- GaNbO4 (gallium niobate) in I41md: r2SCAN lowest ω_opt(Γ) (< 0 if imaginary) 44.43 cm^-1, lattice thermal conductivity (κ_xx + κ_yy + κ_zz)/3 at 300 K 3.574 W m⁻¹ K⁻¹, κ_L (⊥ c, 300 K) 3.728 W m⁻¹ K⁻¹, lattice contribution to the c-axis thermal conductivity at 300 K 3.265 W m⁻¹ K⁻¹, average lattice thermal conductivity of the isotopically pure crystal at 300 K 3.576 W m⁻¹ K⁻¹